a shorted capacitor of monoclinic (P21/c) Hf0.5Zr0.5O2 (001) between W(110) electrodes, 8 cation planes thick, ordered alloy, clamped to the polar phase's lattice, twofold axis a along the polar phase's long axis, bcc W strained to fit the film, abrupt single-domain model by r2SCAN+rVV10 (remark: not checked against measurements) -> ΔE vs. the same capacitor with a polar film 4 meV per formula unit, part of the energy relative to the polar capacitor that comes from the two interfaces and the field 0.37 J/m²
shorted capacitor of monoclinic (P21/c) Hf0.5Zr0.5O2 (001) between Ti-ended TiN(111) electrodes, 8 cation planes thick, ordered alloy, clamped to the polar phase's lattice, twofold axis a along the polar phase's long axis, rock-salt TiN strained to fit the film, abrupt single-domain model by LDA on r2SCAN+rVV10 geometries (remark: not checked against measurements; the reference film became distorted at an interface) -> ΔE vs. the same capacitor with a polar film 19 meV per formula unit, part of the energy relative to the polar capacitor that comes from the two interfaces and the field 0.59 J/m²